Within G0W0@ωB97X-D3(BJ)//ωB97X-D3(BJ), gaseous Nb(NtBu)Br3 (name: tribromo(tert-butylimido)niobium) (remark: not checked against measurements) is found to have a binding energy of occupied level 13 (counted from the highest, with levels of like energy grouped) of 16.0 eV, a binding energy of occupied level 14 (counted from the highest, with levels of like energy grouped) of 18.2 eV, a binding energy of occupied level 15 (counted from the highest, with levels of like energy grouped) of 22.8 eV, a binding energy of occupied level 16 (counted from the highest, with levels of like energy grouped) of 23.3 eV, a binding energy of occupied level 17 (counted from the highest, with levels of like energy grouped) of 23.7 eV and a binding energy of occupied level 18 (counted from the highest, with levels of like energy grouped) of 27.2 eV.
gaseous Mo(PhEt)2 (name: bis(ethylbenzene)molybdenum) was studied in G0W0@ωB97X-D3(BJ)//ωB97X-D3(BJ) (remark: not checked against measurements), where its binding energy of occupied level 13 (counted from the highest, with levels of like energy grouped) equals 13.6 eV, its binding energy of occupied level 14 (counted from the highest, with levels of like energy grouped) equals 14.2 eV, its binding energy of occupied level 15 (counted from the highest, with levels of like energy grouped) equals 14.6 eV, its binding energy of occupied level 16 (counted from the highest, with levels of like energy grouped) equals 15.5 eV, its binding energy of occupied level 17 (counted from the highest, with levels of like energy grouped) equals 16.9 eV and its binding energy of occupied level 18 (counted from the highest, with levels of like energy grouped) equals 18.7 eV.
gaseous FeF(CO)2 (name: dicarbonylfluoroiron) was studied in G0W0@ωB97X-D3(BJ)//ωB97X-D3(BJ) (remark: not checked against measurements; a ground state's spin is unsure), where its binding energy of occupied level 13 (counted from the highest, with levels of like energy grouped) equals 15.6 eV, its binding energy of occupied level 14 (counted from the highest, with levels of like energy grouped) equals 16.0 eV, its binding energy of occupied level 15 (counted from the highest, with levels of like energy grouped) equals 16.6 eV, its binding energy of occupied level 16 (counted from the highest, with levels of like energy grouped) equals 16.8 eV, its binding energy of occupied level 17 (counted from the highest, with levels of like energy grouped) equals 19.9 eV and its binding energy of occupied level 18 (counted from the highest, with levels of like energy grouped) equals 33.5 eV.
Within G0W0@ωB97X-D3(BJ)//ωB97X-D3(BJ), gaseous Mo(O2CH)3 (name: tris(formato)molybdenum) (remark: not checked against measurements) is found to have a binding energy of occupied level 13 (counted from the highest, with levels of like energy grouped) of 20.7 eV, a binding energy of occupied level 14 (counted from the highest, with levels of like energy grouped) of 21.0 eV, a binding energy of occupied level 15 (counted from the highest, with levels of like energy grouped) of 31.0 eV and a binding energy of occupied level 16 (counted from the highest, with levels of like energy grouped) of 34.1 eV.
gaseous W(CO)4(NMe3) (name: tetracarbonyl(trimethylamine)tungsten) was studied in G0W0@ωB97X-D3(BJ)//ωB97X-D3(BJ) (remark: not checked against measurements), where its binding energy of occupied level 13 (counted from the highest, with levels of like energy grouped) equals 15.2 eV, its binding energy of occupied level 14 (counted from the highest, with levels of like energy grouped) equals 15.4 eV, its binding energy of occupied level 15 (counted from the highest, with levels of like energy grouped) equals 15.5 eV, its binding energy of occupied level 16 (counted from the highest, with levels of like energy grouped) equals 17.3 eV, its binding energy of occupied level 17 (counted from the highest, with levels of like energy grouped) equals 17.4 eV and its binding energy of occupied level 18 (counted from the highest, with levels of like energy grouped) equals 17.5 eV.
Within G0W0@ωB97X-D3(BJ)//ωB97X-D3(BJ), gaseous IrI(CO) (name: carbonyliodoiridium) (remark: not checked against measurements; a ground state's spin is unsure) is found to have a binding energy of occupied level 13 (counted from the highest, with levels of like energy grouped) of 20.5 eV and a binding energy of occupied level 14 (counted from the highest, with levels of like energy grouped) of 35.5 eV.
Within G0W0@ωB97X-D3(BJ)//ωB97X-D3(BJ), gaseous RhCp(cod) (name: (1,5-cyclooctadiene)(cyclopentadienyl)rhodium) (remark: not checked against measurements) is found to have a binding energy of occupied level 13 (counted from the highest, with levels of like energy grouped) of 13.0 eV, a binding energy of occupied level 14 (counted from the highest, with levels of like energy grouped) of 13.0 eV, a binding energy of occupied level 15 (counted from the highest, with levels of like energy grouped) of 13.7 eV, a binding energy of occupied level 16 (counted from the highest, with levels of like energy grouped) of 14.3 eV, a binding energy of occupied level 17 (counted from the highest, with levels of like energy grouped) of 15.0 eV and a binding energy of occupied level 18 (counted from the highest, with levels of like energy grouped) of 15.3 eV.
Within G0W0@ωB97X-D3(BJ)//ωB97X-D3(BJ), gaseous BMe2(dmp) (name: (3-dimethylaminopropyl)dimethylborane) is found to have a binding energy of occupied level 13 (counted from the highest, with levels of like energy grouped) of 14.9 eV, a binding energy of occupied level 14 (counted from the highest, with levels of like energy grouped) of 15.5 eV, a binding energy of occupied level 15 (counted from the highest, with levels of like energy grouped) of 16.3 eV, a binding energy of occupied level 16 (counted from the highest, with levels of like energy grouped) of 17.0 eV, a binding energy of occupied level 17 (counted from the highest, with levels of like energy grouped) of 17.5 eV and a binding energy of occupied level 18 (counted from the highest, with levels of like energy grouped) of 19.0 eV.
gaseous Ru(PhEt)(chd) (name: (1,3-cyclohexadiene)(ethylbenzene)ruthenium) was studied in G0W0@ωB97X-D3(BJ)//ωB97X-D3(BJ) (remark: not checked against measurements), where its binding energy of occupied level 13 (counted from the highest, with levels of like energy grouped) equals 13.4 eV, its binding energy of occupied level 14 (counted from the highest, with levels of like energy grouped) equals 13.8 eV, its binding energy of occupied level 15 (counted from the highest, with levels of like energy grouped) equals 14.6 eV, its binding energy of occupied level 16 (counted from the highest, with levels of like energy grouped) equals 14.8 eV, its binding energy of occupied level 17 (counted from the highest, with levels of like energy grouped) equals 15.1 eV and its binding energy of occupied level 18 (counted from the highest, with levels of like energy grouped) equals 15.8 eV.
gaseous As(OEt) (name: ethoxoarsenic) was studied in G0W0@ωB97X-D3(BJ)//ωB97X-D3(BJ) (remark: not checked against measurements), where its binding energy of occupied level 13 (counted from the highest, with levels of like energy grouped) equals 18.2 eV, its binding energy of occupied level 14 (counted from the highest, with levels of like energy grouped) equals 19.3 eV, its binding energy of occupied level 15 (counted from the highest, with levels of like energy grouped) equals 20.7 eV, its binding energy of occupied level 16 (counted from the highest, with levels of like energy grouped) equals 20.8 eV, its binding energy of occupied level 17 (counted from the highest, with levels of like energy grouped) equals 24.4 eV and its binding energy of occupied level 18 (counted from the highest, with levels of like energy grouped) equals 31.0 eV.
gaseous Ru(Me-amd)(CO) (name: carbonyl(N,N'-dimethylacetamidinato)ruthenium) was studied in G0W0@ωB97X-D3(BJ)//ωB97X-D3(BJ) (remark: not checked against measurements), where its binding energy of occupied level 13 (counted from the highest, with levels of like energy grouped) equals 14.0 eV, its binding energy of occupied level 14 (counted from the highest, with levels of like energy grouped) equals 14.4 eV, its binding energy of occupied level 15 (counted from the highest, with levels of like energy grouped) equals 14.5 eV, its binding energy of occupied level 16 (counted from the highest, with levels of like energy grouped) equals 14.5 eV, its binding energy of occupied level 17 (counted from the highest, with levels of like energy grouped) equals 14.6 eV and its binding energy of occupied level 18 (counted from the highest, with levels of like energy grouped) equals 14.6 eV.
gaseous CF3OO (name: trifluoromethylperoxyl radical) was studied in G0W0@ωB97X-D3(BJ)//ωB97X-D3(BJ) (remark: not checked against measurements), where its binding energy of occupied level 13 (counted from the highest, with levels of like energy grouped) equals 28.4 eV, its binding energy of occupied level 14 (counted from the highest, with levels of like energy grouped) equals 29.5 eV, its binding energy of occupied level 15 (counted from the highest, with levels of like energy grouped) equals 37.5 eV, its binding energy of occupied level 16 (counted from the highest, with levels of like energy grouped) equals 38.4 eV and its binding energy of occupied level 17 (counted from the highest, with levels of like energy grouped) equals 39.5 eV.
gaseous Si(nBu)F3 (name: butyltrifluorosilane) was studied in G0W0@ωB97X-D3(BJ)//ωB97X-D3(BJ), where its binding energy of occupied level 13 (counted from the highest, with levels of like energy grouped) equals 17.3 eV, its binding energy of occupied level 14 (counted from the highest, with levels of like energy grouped) equals 18.1 eV, its binding energy of occupied level 15 (counted from the highest, with levels of like energy grouped) equals 19.9 eV and its binding energy of occupied level 16 (counted from the highest, with levels of like energy grouped) equals 19.9 eV.
Within G0W0@ωB97X-D3(BJ)//ωB97X-D3(BJ), gaseous SO2F (name: fluorodioxosulfur) (remark: not checked against measurements) is found to have a binding energy of occupied level 13 (counted from the highest, with levels of like energy grouped) of 22.4 eV, a binding energy of occupied level 14 (counted from the highest, with levels of like energy grouped) of 23.0 eV, a binding energy of occupied level 15 (counted from the highest, with levels of like energy grouped) of 33.0 eV, a binding energy of occupied level 16 (counted from the highest, with levels of like energy grouped) of 35.2 eV and a binding energy of occupied level 17 (counted from the highest, with levels of like energy grouped) of 39.9 eV.
gaseous Ta(OMe)5 (name: pentamethoxotantalum) was studied in G0W0@ωB97X-D3(BJ)//ωB97X-D3(BJ) (remark: not checked against measurements), where its binding energy of occupied level 13 (counted from the highest, with levels of like energy grouped) equals 15.8 eV, its binding energy of occupied level 14 (counted from the highest, with levels of like energy grouped) equals 16.1 eV, its binding energy of occupied level 15 (counted from the highest, with levels of like energy grouped) equals 21.7 eV, its binding energy of occupied level 16 (counted from the highest, with levels of like energy grouped) equals 22.0 eV, its binding energy of occupied level 17 (counted from the highest, with levels of like energy grouped) equals 29.9 eV and its binding energy of occupied level 18 (counted from the highest, with levels of like energy grouped) equals 30.5 eV.
Within G0W0@ωB97X-D3(BJ)//ωB97X-D3(BJ), gaseous As(OMe)2 (name: dimethoxoarsenic) (remark: not checked against measurements) is found to have a binding energy of occupied level 13 (counted from the highest, with levels of like energy grouped) of 16.3 eV, a binding energy of occupied level 14 (counted from the highest, with levels of like energy grouped) of 18.8 eV, a binding energy of occupied level 15 (counted from the highest, with levels of like energy grouped) of 19.3 eV, a binding energy of occupied level 16 (counted from the highest, with levels of like energy grouped) of 22.4 eV, a binding energy of occupied level 17 (counted from the highest, with levels of like energy grouped) of 22.9 eV and a binding energy of occupied level 18 (counted from the highest, with levels of like energy grouped) of 30.6 eV.
Within G0W0@ωB97X-D3(BJ)//ωB97X-D3(BJ), gaseous SbCl4 (name: antimony tetrachloride) (remark: not checked against measurements) is found to have a binding energy of occupied level 13 (counted from the highest, with levels of like energy grouped) of 26.6 eV.
gaseous Sn(NMe2) (name: (dimethylamido)tin) was studied in G0W0@ωB97X-D3(BJ)//ωB97X-D3(BJ) (remark: not checked against measurements), where its binding energy of occupied level 13 (counted from the highest, with levels of like energy grouped) equals 22.8 eV and its binding energy of occupied level 14 (counted from the highest, with levels of like energy grouped) equals 27.3 eV.
gaseous OsOCl (name: chlorooxoosmium) was studied in G0W0@ωB97X-D3(BJ)//ωB97X-D3(BJ) (remark: not checked against measurements), where its binding energy of occupied level 13 (counted from the highest, with levels of like energy grouped) equals 30.1 eV.
Within G0W0@ωB97X-D3(BJ)//ωB97X-D3(BJ), gaseous In(OMe)2 (name: dimethoxoindium) (remark: not checked against measurements) is found to have a binding energy of occupied level 13 (counted from the highest, with levels of like energy grouped) of 21.7 eV, a binding energy of occupied level 14 (counted from the highest, with levels of like energy grouped) of 24.7 eV and a binding energy of occupied level 15 (counted from the highest, with levels of like energy grouped) of 29.8 eV.
Within G0W0@ωB97X-D3(BJ)//ωB97X-D3(BJ), gaseous Co(CO)2(NO)(PMe3) (name: dicarbonyl(nitrosyl)(trimethylphosphine)cobalt) (remark: not checked against measurements; spin-contaminated) is found to have a binding energy of occupied level 13 (counted from the highest, with levels of like energy grouped) of 14.5 eV, a binding energy of occupied level 14 (counted from the highest, with levels of like energy grouped) of 14.6 eV, a binding energy of occupied level 15 (counted from the highest, with levels of like energy grouped) of 14.7 eV, a binding energy of occupied level 16 (counted from the highest, with levels of like energy grouped) of 14.7 eV, a binding energy of occupied level 17 (counted from the highest, with levels of like energy grouped) of 15.3 eV and a binding energy of occupied level 18 (counted from the highest, with levels of like energy grouped) of 15.3 eV.
gaseous AlMe(NMe2) (name: (dimethylamido)(methyl)aluminium) was studied in G0W0@ωB97X-D3(BJ)//ωB97X-D3(BJ) (remark: not checked against measurements), where its binding energy of occupied level 13 (counted from the highest, with levels of like energy grouped) equals 21.9 eV, its binding energy of occupied level 14 (counted from the highest, with levels of like energy grouped) equals 22.7 eV and its binding energy of occupied level 15 (counted from the highest, with levels of like energy grouped) equals 27.2 eV.
Within G0W0@ωB97X-D3(BJ)//ωB97X-D3(BJ), gaseous GeCl3(NMe2) (name: trichloro(dimethylamino)germane) (remark: not checked against measurements) is found to have a binding energy of occupied level 13 (counted from the highest, with levels of like energy grouped) of 21.2 eV, a binding energy of occupied level 14 (counted from the highest, with levels of like energy grouped) of 23.5 eV, a binding energy of occupied level 15 (counted from the highest, with levels of like energy grouped) of 25.1 eV, a binding energy of occupied level 16 (counted from the highest, with levels of like energy grouped) of 26.1 eV and a binding energy of occupied level 17 (counted from the highest, with levels of like energy grouped) of 28.4 eV.
gaseous Ru(dmbd)(CO)3 (name: tricarbonyl(2,3-dimethylbutadiene)ruthenium) was studied in G0W0@ωB97X-D3(BJ)//ωB97X-D3(BJ) (remark: not checked against measurements), where its binding energy of occupied level 13 (counted from the highest, with levels of like energy grouped) equals 15.5 eV, its binding energy of occupied level 14 (counted from the highest, with levels of like energy grouped) equals 15.7 eV, its binding energy of occupied level 15 (counted from the highest, with levels of like energy grouped) equals 15.7 eV, its binding energy of occupied level 16 (counted from the highest, with levels of like energy grouped) equals 16.4 eV, its binding energy of occupied level 17 (counted from the highest, with levels of like energy grouped) equals 16.8 eV and its binding energy of occupied level 18 (counted from the highest, with levels of like energy grouped) equals 18.7 eV.